Relaxed structures from a DFT study of an ordered monolayer of the thiol C11H22S (R-SH → RS* + ½ H2, R = undec-10-enyl) on bare Ni(111)

They can include metastable forms, forms that only their symmetry keeps from distorting, and reference structures, such as a clean host or a free molecule. Many lattices were held, and may come from another functional. Learned potentials proposed many of the starting structures, and made any amorphous part.

A slab (22 C, 42 H, 28 Ni and 2 S atoms, net moment 17.1 μB), relaxed in rev-vdW-DF2 with the first 14 atoms held:
94
Lattice="-8.576 -2.122 0 0 -4.244 0 0 0 42" pbc="T T F"
Ni -6.126 -4.951 1
Ni -3.675 -4.951 1
Ni -7.351 -2.829 1
Ni -4.901 -2.829 1
Ni -2.45 -2.829 1
Ni 0 -2.829 1
Ni -1.225 -0.707 1
Ni -7.351 -5.659 3.001
Ni -6.126 -3.537 3.001
Ni -3.675 -3.537 3.001
Ni -1.225 -3.537 3.001
Ni -4.901 -1.415 3.001
Ni -2.45 -1.415 3.001
Ni 0 -1.415 3.001
Ni -2.452 -4.261 5.035
Ni -7.356 -4.241 5.022
Ni -4.894 -4.242 5.024
Ni -0.002 -4.236 5.034
Ni -6.129 -2.132 5.025
Ni -3.681 -2.123 5.005
Ni -1.227 -2.128 5.008
Ni -6.121 -4.943 6.969
Ni -2.448 -2.859 6.984
Ni -1.226 -0.72 7.047
Ni -3.664 -4.962 7.096
Ni -4.913 -2.853 7.066
Ni -7.327 -2.781 7.069
Ni -0.028 -2.841 7.08
S -8.452 -3.513 8.784
S -4.022 -2.001 8.834
H -5.927 -4.844 9.505
H -1.633 -4.044 9.494
C -5.305 -1.352 10.021
C -1.036 -0.563 10.019
H -5.945 -2.217 10.269
H -1.714 -1.378 10.322
H -8.25 -5.481 10.855
H -4.04 -4.119 10.942
C -4.607 -5.02 11.242
C -0.277 -4.219 11.199
H -8.143 -2.844 11.601
H -3.859 -1.505 11.615
H -1.982 -3.069 11.894
H -6.346 -3.975 11.996
C -1.244 -3.784 12.309
C -5.581 -4.683 12.37
H -1.83 -4.662 12.641
H -6.13 -5.597 12.668
H -0.003 -2.248 13.204
H -4.349 -3.162 13.291
C -0.553 -3.155 13.519
C -4.885 -4.083 13.59
H -8.36 -5.975 13.906
H -4.103 -4.785 13.945
H -2.294 -2.106 14.266
H -6.627 -3.077 14.38
C -5.839 -3.768 14.739
C -1.52 -2.799 14.65
H -6.366 -4.693 15.044
H -2.063 -3.71 14.967
H -4.613 -2.233 15.644
H -0.301 -1.252 15.552
C -0.836 -2.17 15.864
C -5.144 -3.155 15.952
H -0.053 -2.86 16.238
H -4.358 -3.848 16.311
H -2.574 -1.135 16.637
H -6.878 -2.132 16.743
C -1.797 -1.835 17.005
C -6.097 -2.832 17.101
H -2.338 -2.751 17.31
H -6.633 -3.751 17.404
H -0.556 -0.313 17.918
H -4.845 -1.317 18.007
C -1.103 -1.225 18.223
C -5.395 -2.227 18.315
H -0.333 -1.927 18.598
H -4.627 -2.932 18.687
H -2.827 -4.416 18.977
H -7.108 -5.406 19.076
C -2.068 -0.882 19.367
C -6.353 -1.877 19.463
H -2.62 -1.784 19.685
H -6.911 -2.776 19.782
H -5.075 -4.601 20.449
H -0.81 -3.595 20.361
C -1.377 -4.517 20.55
C -5.651 -5.516 20.642
C -1.398 -0.775 21.787
C -5.673 -1.774 21.88
H -1.949 -1.692 22.02
H -6.233 -2.684 22.114
H -0.864 -0.291 22.607
H -5.131 -1.294 22.698

A slab (22 C, 42 H, 28 Ni and 2 S atoms, net moment 17.3 μB), relaxed in rev-vdW-DF2 with the first 14 atoms held:
94
Lattice="-8.576 -2.122 0 0 -4.244 0 0 0 42" pbc="T T F"
Ni -6.126 -4.951 1
Ni -3.675 -4.951 1
Ni -7.351 -2.829 1
Ni -4.901 -2.829 1
Ni -2.45 -2.829 1
Ni 0 -2.829 1
Ni -1.225 -0.707 1
Ni -7.351 -5.659 3.001
Ni -6.126 -3.537 3.001
Ni -3.675 -3.537 3.001
Ni -1.225 -3.537 3.001
Ni -4.901 -1.415 3.001
Ni -2.45 -1.415 3.001
Ni 0 -1.415 3.001
Ni -2.442 -4.252 5.02
Ni -7.353 -4.249 5.04
Ni -4.908 -4.242 5.029
Ni -0.006 -4.235 5.041
Ni -6.126 -2.129 5.001
Ni -3.676 -2.132 5.009
Ni -1.214 -2.117 5.027
Ni -3.668 -4.955 6.984
Ni -2.459 -2.853 6.996
Ni -7.373 -2.838 7.012
Ni -6.126 -4.972 7.052
Ni -4.844 -2.856 7.076
Ni -0.036 -2.842 7.121
Ni -1.272 -0.722 7.113
S -6.042 -2.156 8.719
S -0.599 -1.708 8.926
H -2.574 -3.114 9.346
H -4.779 -4.721 9.923
C -1.965 -2.43 9.967
C -5.628 -5.361 10.216
H -2.602 -1.579 10.265
H -6.513 -4.72 10.375
H -0.637 -3.895 10.803
H -4.522 -2.725 11.122
C -1.374 -3.157 11.171
C -5.307 -2.003 11.411
H -2.185 -3.744 11.646
H -6.197 -2.603 11.683
H -8.499 -3.785 11.771
C -0.736 -2.258 12.231
H -3.992 -4.784 12.294
H -1.485 -1.527 12.591
C -4.821 -1.196 12.619
H -5.624 -4.764 12.967
H -7.984 -5.872 13.058
C -0.186 -3.049 13.417
H -3.564 -2.767 13.408
H -0.992 -3.685 13.832
C -4.332 -2.064 13.781
H -7.378 -3.667 14.134
H -5.163 -2.693 14.153
H -2.934 -4.852 14.546
C -8.19 -4.303 14.538
H -0.394 -1.482 14.894
C -3.747 -1.251 14.936
H -4.516 -4.803 15.328
H -6.885 -5.818 15.363
C -7.659 -5.112 15.721
H -2.437 -2.803 15.688
H -8.476 -5.743 16.123
C -3.2 -2.104 16.081
H -6.266 -3.625 16.447
H -4.012 -2.741 16.484
C -7.081 -4.258 16.849
H -1.774 -0.654 16.816
H -7.855 -3.556 17.213
C -2.596 -1.28 17.218
H -3.354 -4.814 17.597
H -5.793 -1.555 17.651
C -6.549 -5.082 18.022
H -1.308 -2.833 18.006
H -7.368 -5.696 18.443
C -2.068 -2.121 18.379
H -5.124 -3.616 18.698
H -2.888 -2.741 18.788
C -5.933 -4.232 19.142
H -0.628 -0.686 19.098
H -6.678 -3.522 19.54
C -1.467 -1.28 19.515
H -2.213 -0.553 19.881
H -4.604 -1.545 19.995
C -5.37 -5.05 20.266
H -0.173 -2.826 20.442
C -0.972 -2.106 20.664
C -5.741 -4.947 21.546
H -6.502 -4.227 21.861
C -1.447 -2.031 21.91
H -2.243 -1.326 22.171
H -5.298 -1.333 22.32
H -1.061 -2.667 22.709

A slab (22 C, 42 H, 28 Ni and 2 S atoms, net moment 17.2 μB), relaxed in rev-vdW-DF2 with the first 14 atoms held:
94
Lattice="-8.576 -2.122 0 0 -4.244 0 0 0 42" pbc="T T F"
Ni -6.126 -4.951 1
Ni -3.675 -4.951 1
Ni -7.351 -2.829 1
Ni -4.901 -2.829 1
Ni -2.45 -2.829 1
Ni 0 -2.829 1
Ni -1.225 -0.707 1
Ni -7.351 -5.659 3.001
Ni -6.126 -3.537 3.001
Ni -3.675 -3.537 3.001
Ni -1.225 -3.537 3.001
Ni -4.901 -1.415 3.001
Ni -2.45 -1.415 3.001
Ni 0 -1.415 3.001
Ni -4.912 -4.251 5.026
Ni -7.347 -4.242 5.035
Ni -2.454 -4.233 5.031
Ni -6.137 -2.119 5.024
Ni -3.678 -2.126 5.016
Ni -1.231 -2.122 5.015
Ni -0.006 -0.014 5.028
Ni -8.571 -4.963 6.971
Ni -3.694 -4.928 7.015
Ni -4.903 -2.851 6.998
Ni -6.1 -4.977 7.125
Ni -7.345 -2.862 7.101
Ni -2.449 -2.841 7.098
Ni -1.198 -0.702 7.066
S -2.311 -1.441 8.769
S -6.758 -1.814 8.91
H -4.918 -3.371 9.449
H -0.372 -2.579 9.712
C -5.493 -2.622 10.025
C -1.112 -1.88 10.134
H -4.802 -1.813 10.317
H -0.594 -0.94 10.389
H -6.78 -4.117 10.895
H -2.381 -3.393 10.995
C -6.188 -3.247 11.232
C -1.853 -2.475 11.318
H -6.911 -2.522 11.653
H -2.634 -1.771 11.665
H -4.468 -4.381 11.925
H -0.12 -3.491 12.122
C -5.212 -3.671 12.337
C -0.904 -2.794 12.476
H -4.634 -2.788 12.672
H -0.373 -1.871 12.781
H -6.452 -5.214 13.222
H -2.139 -4.322 13.381
C -5.912 -4.303 13.544
C -1.612 -3.398 13.687
H -6.691 -3.608 13.914
H -2.402 -2.701 14.033
H -4.188 -1.106 14.339
H -8.458 -2.284 14.504
C -4.97 -4.652 14.699
C -0.67 -3.707 14.848
H -4.431 -3.739 15.02
H -0.141 -2.782 15.149
H -6.211 -1.944 15.592
H -1.91 -0.984 15.759
C -5.681 -5.268 15.906
C -1.38 -4.305 16.062
H -6.47 -4.572 16.255
H -2.168 -3.604 16.403
H -3.964 -2.055 16.732
H -8.238 -3.202 16.895
C -4.747 -1.348 17.073
C -0.446 -0.372 17.23
H -4.209 -4.674 17.378
H -8.487 -5.816 17.53
H -6.003 -2.859 17.989
H -1.714 -1.872 18.137
C -5.466 -1.938 18.287
C -1.172 -0.956 18.44
H -6.246 -5.476 18.632
H -1.949 -4.49 18.782
H -3.754 -2.968 19.102
H -8.05 -4.123 19.265
C -4.525 -2.255 19.459
C -0.243 -1.284 19.619
H -3.984 -1.343 19.77
H -8.275 -2.5 19.941
H -5.785 -3.778 20.461
C -5.238 -2.843 20.64
H -1.53 -2.803 20.591
C -0.978 -1.874 20.786
C -5.262 -2.305 21.863
C -1.019 -1.345 22.012
H -4.73 -1.375 22.086
H -0.486 -0.42 22.252
H -5.81 -2.776 22.682
H -1.586 -1.818 22.817

A slab (11 C, 21 H, 16 Ni and 1 S atoms, net moment 10.1 μB), relaxed in rev-vdW-DF2 with the first 8 atoms held:
49
Lattice="-2.4503 4.244 0 -4.9006 0 0 0 0 42" pbc="T T F"
Ni -4.901 1.415 1
Ni -2.45 1.415 1
Ni -6.126 3.537 1
Ni -3.675 3.537 1
Ni -3.675 0.707 3.001
Ni -1.225 0.707 3.001
Ni -4.901 2.829 3.001
Ni -2.45 2.829 3.001
Ni -4.896 0.001 5.015
Ni -2.453 0.003 5.019
Ni -3.671 2.121 5.012
Ni -6.121 2.121 5.052
Ni -3.679 3.54 6.988
Ni -4.903 1.422 7.064
Ni -2.42 1.447 7.073
Ni -6.139 3.489 7.08
S -3.665 0.666 8.702
H -0.824 0.946 9.975
H -4.598 3.164 10.103
C -4.659 1.021 10.244
C -4.286 2.378 10.814
H -4.395 0.205 10.937
H -3.184 2.45 10.897
H -6.025 2.571 12.097
H -2.329 0.531 12.157
C -4.922 2.612 12.187
C -4.513 3.936 12.828
H -4.646 1.784 12.867
H -3.41 3.965 12.924
H -6.247 4.142 14.11
C -5.143 4.151 14.204
H -2.512 2.065 14.251
C -2.255 1.198 14.89
H -4.892 3.292 14.856
H -1.15 1.203 14.976
H -3.971 1.407 16.197
C -2.866 1.381 16.278
H -2.651 3.536 16.416
H -2.633 0.496 16.9
H -6.176 2.623 17.049
C -2.381 2.636 17
C -2.937 2.75 18.428
H -4.043 2.816 18.376
H -5.135 0.677 18.785
H -2.7 1.825 18.981
C -2.404 3.933 19.175
C -6.5 3.856 20.24
H -3.669 0.503 20.744
H -6.199 2.889 20.654

A slab (11 C, 21 H, 16 Ni and 1 S atoms, net moment 9.8 μB), relaxed in rev-vdW-DF2 with the first 8 atoms held:
49
Lattice="-4.9006 0 0 0 -4.244 0 0 0 42" pbc="T T F"
Ni -2.45 -2.829 1
Ni 0 -2.829 1
Ni -3.675 -0.707 1
Ni -1.225 -0.707 1
Ni -3.675 -3.537 3.001
Ni -1.225 -3.537 3.001
Ni -2.45 -1.415 3.001
Ni 0 -1.415 3.001
Ni -2.452 -4.241 5.01
Ni -0.006 -4.241 5.011
Ni -3.679 -2.129 5.035
Ni -1.228 -2.116 5.042
Ni -3.68 -0.72 6.992
Ni -4.859 -2.822 7.076
Ni -2.494 -2.822 7.074
Ni -1.234 -0.705 7.054
S -1.201 -3.512 8.715
H -0.48 -1.216 9.983
H -2.955 -1.345 10.083
C -1.068 -0.325 10.25
C -2.438 -0.682 10.803
H -3.051 -4.01 10.891
H -0.495 -3.951 10.963
H -1.701 -2.274 12.076
H -4.216 -2.386 12.16
C -2.311 -1.357 12.173
C -3.647 -1.706 12.824
H -4.26 -0.79 12.919
H -1.745 -0.691 12.855
H -2.853 -3.257 14.107
C -3.478 -2.348 14.201
H -0.458 -3.42 14.258
C -4.791 -2.711 14.892
H -2.906 -1.659 14.854
H -0.524 -1.808 14.978
H -3.936 -4.216 16.191
C -4.579 -3.319 16.278
H -1.526 -0.203 16.407
H -4.011 -2.605 16.905
C -0.969 -3.697 17.002
H -1.629 -2.813 17.073
H -0.018 -0.87 18.319
C -0.704 -0.004 18.411
H -2.519 -1.247 18.664
H -0.167 -3.491 19.009
C -1.946 -0.433 19.131
C -2.385 -4.152 20.277
H -1.846 -3.34 20.775
H -3.301 -0.261 20.757

A slab (11 C, 21 H, 16 Ni and 1 S atoms, net moment 10.1 μB), relaxed in rev-vdW-DF2 with the first 8 atoms held:
49
Lattice="-2.4503 4.244 0 -4.9006 0 0 0 0 42" pbc="T T F"
Ni -4.901 1.415 1
Ni -2.45 1.415 1
Ni -6.126 3.537 1
Ni -3.675 3.537 1
Ni -3.675 0.707 3.001
Ni -1.225 0.707 3.001
Ni -4.901 2.829 3.001
Ni -2.45 2.829 3.001
Ni -0.005 0.005 5.014
Ni -6.125 2.128 5.037
Ni -3.686 2.127 5.012
Ni -4.909 4.239 5.022
Ni -2.468 1.417 6.978
Ni -3.709 3.529 7.028
Ni -4.924 1.446 7.092
Ni -6.141 3.522 7.098
S -4.747 0.128 8.788
H -2.577 0.688 9.777
C -3.592 0.565 10.192
H -3.929 2.685 10.281
H -6.056 3.915 10.839
C -4.069 1.804 10.932
H -5.157 1.725 11.126
H -2.235 1.985 12.082
C -3.329 1.995 12.26
H -3.438 4.154 12.351
H -3.534 1.132 12.921
C -3.71 3.286 12.981
H -4.812 3.327 13.093
H -1.963 3.367 14.262
C -3.065 3.422 14.36
H -5.568 1.34 14.504
H -3.353 2.552 14.982
H -2.1 0.533 15.15
C -0.996 0.462 15.094
H -4.215 0.477 16.466
C -0.42 0.539 16.507
H -5.349 2.695 16.767
H -3.2 3.892 17.077
C -5.737 1.791 17.275
H -1.94 1.877 17.251
C -5.279 1.767 18.738
H -4.178 1.697 18.804
H -0.779 0.839 19.19
H -1.926 3.209 19.355
C -5.78 2.931 19.537
C -5.08 3.617 20.445
H -4.04 3.366 20.676
H -3.072 0.199 21.008

A slab (11 C, 21 H, 20 Ni and 1 S atoms, net moment 12.5 μB), relaxed in rev-vdW-DF2 with the first 10 atoms held:
53
Lattice="-6.1257 2.122 0 0 -4.244 0 0 0 42" pbc="T T F"
Ni -2.45 -2.829 1
Ni 0 -2.829 1
Ni -3.675 -0.707 1
Ni -1.225 -0.707 1
Ni -4.901 1.415 1
Ni -1.225 -3.537 3.001
Ni -4.901 -1.415 3.001
Ni -2.45 -1.415 3.001
Ni 0 -1.415 3.001
Ni -3.675 0.707 3.001
Ni -3.675 -2.132 5.017
Ni -1.227 -2.123 5.015
Ni -4.906 -0.011 5.017
Ni -2.445 0.001 5.036
Ni -0.01 0.001 5.03
Ni -3.692 -0.717 7.002
Ni -4.898 1.405 6.997
Ni -2.515 -2.859 7.073
Ni -6.078 -0.735 7.078
Ni -1.232 -0.699 7.081
S -1.175 -2.145 8.681
H -5.27 -2.312 9.893
H -4.634 0.293 10.079
C -0.642 -1.667 10.396
C -5.36 1.013 10.503
H -1.398 -0.941 10.74
H -0.752 -2.591 10.989
H -3.502 -1.458 11.642
H -2.889 -3.109 11.82
C -5.038 1.299 11.975
C -3.636 -2.394 12.218
H -5.782 -2.232 12.383
H -5.165 0.368 12.563
H -1.799 -0.669 13.453
H -1.217 -2.33 13.62
C -3.37 -2.139 13.703
C -1.969 -1.614 14.006
H -4.12 -1.421 14.089
H -3.535 1.167 14.269
H -0.123 -4.191 15.263
H -5.699 0.502 15.418
C -1.726 -1.383 15.498
C -0.313 -0.893 15.807
H -2.46 -0.647 15.883
H -1.923 -2.322 16.049
H -4.556 -1.326 17.056
C -0.062 -0.671 17.306
C -4.816 -2.256 17.581
H -0.821 0.044 17.683
H -0.216 -1.614 17.862
C -3.906 -2.82 18.381
H -2.923 -2.368 18.531
H -4.117 0.5 18.926

A slab (11 C, 21 H, 20 Ni and 1 S atoms, net moment 12.3 μB), relaxed in rev-vdW-DF2 with the first 10 atoms held:
53
Lattice="-6.1257 2.122 0 0 -4.244 0 0 0 42" pbc="T T F"
Ni -2.45 -2.829 1
Ni 0 -2.829 1
Ni -3.675 -0.707 1
Ni -1.225 -0.707 1
Ni -4.901 1.415 1
Ni -1.225 -3.537 3.001
Ni -4.901 -1.415 3.001
Ni -2.45 -1.415 3.001
Ni 0 -1.415 3.001
Ni -3.675 0.707 3.001
Ni -6.122 -2.117 5.018
Ni -3.685 -2.131 5.026
Ni -1.226 -2.111 5.02
Ni -4.908 0 5.038
Ni -2.447 -0.004 5.013
Ni -2.459 -2.819 6.998
Ni -3.65 -0.707 6.999
Ni -0.012 -2.803 7.066
Ni -1.243 -0.693 7.071
Ni -4.853 1.391 7.103
S -6.098 2.06 8.746
H -2.818 -1.042 9.64
H -0.583 -1.973 10.095
C -0.748 -0.892 10.235
H -2.369 0.545 10.273
C -2.215 -0.541 10.424
H -0.14 -0.542 11.086
H -4.808 -1.052 11.318
C -2.707 -0.942 11.817
H -4.286 0.528 11.903
H -2.578 -2.032 11.961
C -4.163 -0.56 12.071
H -2.069 -0.462 12.586
H -0.624 -3.119 13.051
C -4.629 -0.914 13.482
H -4.514 -2.003 13.647
H -0.061 -1.54 13.601
C -6.071 -0.506 13.775
H -3.96 -0.432 14.221
H -2.51 -3.053 14.798
C -0.385 -2.96 15.2
H -1.948 -1.464 15.321
H -0.271 -4.048 15.376
C -1.823 -2.548 15.505
H -5.825 -0.35 15.919
H -4.412 1.297 16.525
C -2.248 -2.874 16.944
H -2.108 0.283 17.109
C -3.677 -2.518 17.22
H -1.584 -2.357 17.662
C -4.106 -1.731 18.21
H -5.166 -1.508 18.349
H -3.412 -1.281 18.926

A slab (11 C, 21 H, 20 Ni and 1 S atoms, net moment 12.4 μB), relaxed in rev-vdW-DF2 with the first 10 atoms held:
53
Lattice="-6.1257 2.122 0 0 -4.244 0 0 0 42" pbc="T T F"
Ni -2.45 -2.829 1
Ni 0 -2.829 1
Ni -3.675 -0.707 1
Ni -1.225 -0.707 1
Ni -4.901 1.415 1
Ni -1.225 -3.537 3.001
Ni -4.901 -1.415 3.001
Ni -2.45 -1.415 3.001
Ni 0 -1.415 3.001
Ni -3.675 0.707 3.001
Ni -0.008 -4.231 5.043
Ni -3.677 -2.126 5.006
Ni -1.219 -2.114 5.025
Ni -4.903 -0.001 5.016
Ni -2.437 -0.003 5.031
Ni -2.474 -2.838 7.002
Ni -3.676 -0.708 7
Ni -4.885 1.423 6.999
Ni -6.109 -0.706 7.094
Ni -1.257 -0.698 7.123
S -0.609 -1.79 8.899
H -4.882 -2.305 9.134
H -3.869 -0.266 9.766
C -5.403 1.245 9.828
C -4.405 0.338 10.526
H -5.96 1.873 10.546
H -2.857 -2.405 10.641
H -4.931 -0.371 11.191
C -3.394 1.16 11.329
H -1.848 -0.346 11.36
H -3.932 -2.438 12.05
C -2.378 0.304 12.082
H -0.817 -2.45 12.172
H -2.908 -0.381 12.771
C -1.368 -3.107 12.872
H -5.969 1.726 13.01
H -1.912 -2.424 13.553
C -0.376 -3.94 13.683
H -4.907 -0.36 13.725
C -5.481 -0.975 14.446
H -0.926 -0.336 14.398
H -4.018 -2.554 14.643
H -6.008 -0.255 15.099
H -2.94 -0.346 15.175
C -4.51 -1.802 15.288
C -3.434 -0.945 15.966
H -1.937 -2.568 16.136
H -5.072 -2.371 16.051
C -2.387 -1.734 16.693
H -3.897 -0.218 16.655
C -1.966 -1.494 17.938
H -1.187 -2.101 18.406
H -2.387 -0.678 18.533
